Simulation summary

crystal & space group & functional & result & measured \\
\hline
ilmenite-type MgSnO₃ & R-3, rhombohedral & PBEsol & lattice parameter along the a axis 5.279 Å; lattice constant c 14.11 Å & a = 5.234 Å (rhombohedral) \\
PdNiGe2 & Pmn21 & PBEsol & lattice parameter along the a axis 3.519 Å; unit cell dimension b 5.537 Å; lattice constant c 5.978 Å; theoretical density 8.851 g/cm^3; mean distance to the closest neighbouring atom 2.405 Å; shortest interatomic contact 2.397 Å & - \\